Simulation summary

crystal  case  theory  remark  ΔVL on adsorption with respect to the adsorbate-free substrate [eV]
fluorinated monoclinic HfO2(-111) with a surface F density of 18.3 × 10¹⁴ cm⁻²  intact adsorbed Ta(NMe2)5, θ = 0.76 nm⁻²  r2SCAN on r2SCAN+rVV10 geometries  the surface is metastable, as it has a lower form; a bond of the surface opens  -3.63